Calculated properties

| Formula | Space group | Functional | Result |
|---|---|---|---|
| Ta6PtAl | No. 200 | PET-OMat-S (machine-learned potential) | shear modulus (VRH average) 74.12 GPa; E_VRH 196.1 GPa; C11 347.0 GPa; C12 102.8 GPa; C44 52.43 GPa |
| titanium orthosilicate | No. 216 | DFT-PBE | shear modulus (VRH average) 25.81 GPa; E_VRH 71.87 GPa; C11 133.7 GPa; C12 99.82 GPa; C44 34.21 GPa |
| ordered In0.5Ga0.5Te | No. 123 | PET-OMAD-S (machine-learned potential) | shear modulus (VRH average) 18.86 GPa; E_VRH 50.23 GPa; C11 74.12 GPa; C12 39.81 GPa; C13 34.50 GPa; C33 81.16 GPa |
| SrCaCo4As4 | No. 12 | SevenNet-0 (machine-learned potential) | shear modulus (VRH average) 16.22 GPa; E_VRH 45.29 GPa |